First-principles data

formula	symmetry	case	method	remark	substitution energy E_sub [eV]
tetragonal Cu6 Ni1 Zn1	P4/mmm, tetragonal	platinum on the copper site (PtCu) (site 1 of 2), sublattice concentration 1/24	r2SCAN+rVV10+SOC	doubtful: it includes the strain energy of another functional's geometry	-0.54
monoclinic Au1 Mg6 Pt5	P2/m, monoclinic	tin on the magnesium site (SnMg) (next to 2 Au, 4 Mg and 6 Pt), sublattice concentration 1/12	MACE-MPA-0 (machine-learned potential)	-	0.86
hexagonal Ge3 Sc5	P6₃/mcm, hexagonal	indium on the scandium site (InSc) (8-fold site), sublattice concentration 1/20	HSE06	-	1.90
MnFe2Co3Ni6	P2/m	Ag substituting for Fe, 1 in 4	PBEsol	-	1.58
rhombohedral Al1 Li1 O6 Pb2	R3, rhombohedral	cadmium on the lithium site (CdLi), sublattice concentration 1/4	HSE06	doubtful: it includes the strain energy of another functional's geometry	2.11
tetragonal ordered In₀.₅Al₀.₅P	I4̄2d, tetragonal	cadmium on the indium site (CdIn), sublattice concentration 1/8	r2SCAN	-	1.38
triclinic As1 Sn3 Te2	P1̄, triclinic	chlorine on the tellurium site (ClTe), sublattice concentration 1/12	LDA	doubtful: it includes the strain energy of another functional's geometry	-1.15
tetragonal Be1 Ge2 N4 Zn1	I4̄, tetragonal	tin on the germanium site (SnGe) (site 2 of 2), sublattice concentration 1/10	MACE-MPA-0 (machine-learned potential)	-	0.91
Ba2LaSbO6	C2/m	Bi substituting for Sb, 1 in 4	r2SCAN+rVV10	-	2.77
monoclinic ordered PtSe₁.₅Te₀.₅	P2/m, monoclinic	arsenic on the tellurium site (AsTe), sublattice concentration 1/4	r2SCAN+rVV10	-	0.13
cubic Pd1 Ti3	Pm3̄n, cubic	silver on the palladium site (AgPd), sublattice concentration 1/8	HSE06	-	1.70
tetragonal As1 In6 Sb5	P4mm, tetragonal	lead on the indium site (PbIn) (next to 2 In and 8 Sb), sublattice concentration 1/12	r2SCAN	-	0.09
1T-SiTe2	P-3m1	C substituting for Si, 1 in 9	rev-vdW-DF2	-	3.35
tetragonal Co1 Ge2 Ru1 Sr1	I4̄m2, tetragonal	iridium on the cobalt site (IrCo), sublattice concentration 1/5	GAM	-	-1.14
monoclinic zirconium tritelluride (ZrTe₃)	P2₁/m, monoclinic	iodine on the tellurium site (ITe) (site 1 of 3), sublattice concentration 1/24	r2SCAN+rVV10	-	-0.40
Ge2SiC	Pm	Ga substituting for Si (next to 3 C), 1 in 6	HSE06	-	-0.12